Calculated properties

amorphous InGaZnO_x (In/Ga/Zn molar ratio 3/1/1), O atom (bonded to 4 In; 3.05 Å from the defect) at interstitial H (charge +1; as a hydroxyl; nearest metals In at 2.6 Å, In at 2.6 Å, In at 2.6 Å, Ga at 2.7 Å and In at 2.8 Å) | r2SCAN meta-GGA (remark: not checked against measurements; a learned potential made the glass; includes a lasting rearrangement of the glass; without the cell's charged background, about 0.2 eV higher per unit of positive charge; with the core hole its sign may differ) | initial-state O 1s binding energy relative to the average for oxygen in the defect-free film 0.25 eV | O 1s binding energy shift in the initial-state approximation, relative to the same atom without the defect 0.07 eV
bare wurtzite ZnO(10-10), reaction Sn(NMe2)4 → Sn(NMe2)3* + NMe2* (dissociative adsorption), 1.34 nm² cell | r2SCAN+rVV10 (remark: crowded by its periodic images; the saddle may be that of another motion) | ΔZPE‡ (transition state minus adsorbed state) -0.09 eV | zero-point correction to ETS, with the separated reactants as the zero of energy -0.05 eV
the aqueous cleavage of the Sn-O bond of Sn(CH3)2(OH)-OSn(OH)2CH3 (a cluster model of a tin-oxo resist) by acid hydrolysis with H3O⁺, 3 further explicit waters, etchant at 1 mol/L, hydrolysis | B3LYP-D4/C-PCM (remark: this method missed its lab check; rough, as its top isn't a saddle; the metal has fewer neighbors than in many solids, so may react far more easily than its film; the metal may hold too few waters; ωB97M-V's barriers on metals are below measured ones; forms with a further bridge, which can be much lower, were left out) | Gibbs free energy increase at 25 °C between the two points that define the ωB97M-V barrier 42.9 kJ mol⁻¹
amorphous Ga-Zn oxide (Ga:Zn = 1:5), Zn atom (bonded to 4 O; 3.90 Å from the defect) at an O vacancy holding one H (charge +1; as H on metal; the missing O was bonded to 1 Ga and 3 Zn; nearest metals Zn at 1.9 Å, Ga at 2.0 Å, Zn at 2.0 Å, Zn at 2.4 Å and Zn at 3.1 Å) | r2SCAN meta-GGA (remark: such values missed their lab check; a learned potential made the glass) | electric quadrupole interaction constant C_Q(⁶⁷Zn) 21.3 MHz | ηQ 0.23
Ir thermal ALD on Ir(100) with Ir(CH2CHCH2)3 as the precursor and NH3 as the co-reactant, doses: 10 Pa for 2 s then 100 Pa for 10 s, with 5 s purges | a mean-field microkinetic model on r2SCAN+rVV10//rev-vdW-DF2 (worse than guessing on published processes) (remark: this model missed its lab check; the model has no sink for the precursor's carbon, so any that stays limits growth; saturation is unsure, as dense layers rebuild the surface) | minimum temperature of the ALD window, scanned from 50 to 400 °C 400 °C
bixbyite Y2O3, Y-site Ca adjacent to O-site N, charge +1, spin 1/2, on the Y site with 6 O at a mean 2.28 Å, about C1 symmetry, nucleus: Y with 6 O at 2.18 to 2.52 Å, 3.36 Å from the atom with the most spin | PBEsol on HSE06 geometries | net spin within the atom's Voronoi cell 0.007 electrons
dissociative electron ionisation of an isolated SiF3(OAc) molecule giving neutral SiF2(OAc), F⁺ and 2 outgoing electrons | CCSD(T)//ωB97X-D3(BJ) (remark: not checked against measurements) | thermodynamic threshold energy at 0 K 24.39 eV
bare Cu(111), Al atom (in CH3Al; bonded to C, and to 3 Cu of the surface) of the adsorbed product of the step AlMe2* → AlMe* + Me* (earlier: AlMe3 monomer dissociates at its bond to Me), coverage 1.14 per nm² | RPBE ΔSCF on r2SCAN+rVV10 geometries (remark: its lab check passed, but had no case like this; its calibration, in a metal, may not carry over; the product may have lower forms) | EB(Al 2p3/2) (EF = 0, calibrated to one experimental line) 72.73 eV
fluorinated rutile SnO2(110), with 9.3 F per nm², top Sn atom (originally bonded to 5 O and 1 F) carrying 2 N2H4, 1.29 nm² cell | r2SCAN+rVV10 (remark: a state may be metastable; sensitive to the slab's thickness) | Bader partial charge on the tin atom 2.46 e | combined Bader charge of the ligands 0.47 e | outward relaxation of the Sn atom 1.06 Å | length of the shortest bond between Sn and a surface atom 2.21 Å | number of surface bonds retained by the Sn atom 4
hydroxylated (101) surface of α-cristobalite SiO2, 4.9 OH nm⁻², all single silanols, reaction O-Mn(EtCp)* + HCOOH → O-Mn(O2CH)* + EtCpH (co-reactant's ligand exchange; following O-H* + Mn(EtCp)2 → O-Mn(EtCp)* + EtCpH; the grafted Mn is bonded to one O and one OH of the surface), surface cell area 1.63 nm² | RPBE//r2SCAN+rVV10 (remark: r2SCAN+rVV10 missed its lab check on barriers) | Ea,fwd, largest local-minimum-to-saddle rise 0.16 eV | ΔETS with reactants at infinite separation as reference -0.03 eV | reverse activation energy, taken as the largest rise from a minimum to a saddle point 0.79 eV | max(Ej − Ei) over all states i and later states j of the reaction path, including the desorbed state 0.16 eV
Rh_i in amorphous ZrO2, Fermi level at the middle of the band gap | r2SCAN meta-GGA (remark: not checked against measurements; a learned potential made the glass) | q of the most stable charge state 1 e
monoclinic HfO2 [P21/c], Nb on Hf's site next to a vacancy of O, charge -2, spin 1/2, on the O site with 4 Hf at a mean 2.20 Å, about C1 symmetry, nucleus: Hf with 6 O at 2.10 to 2.22 Å, 3.09 Å from the atom with the most spin | HSE06 hybrid DFT (remark: hardly checked against measurements for such a metal; the isotropic part lacks core polarization) | isotropic component of the ¹⁷⁷Hf hyperfine tensor 19.9 MHz | ¹⁷⁷Hf dipolar HFC A_dip (A∥ = A_iso + 2A_dip) -2.39 MHz